Calculated properties

Within r2SCAN with the gap of HSE06, with independent particles, MoTiLi2O6 (R3) (gap: HSE06, wavelength: 248, period: 100, width: 30, height: 150) is found to have a film's refractive index n at 248 nm of 3.17 and a film's extinction coefficient k at 248 nm of 1.43. Within r2SCAN, with independent particles, massicot (PbO) (gap: own, wavelength: 248, period: 100, width: 30, height: 150) is found to have a film's refractive index n at 248 nm of 2.35 and a film's extinction coefficient k at 248 nm of 1.54.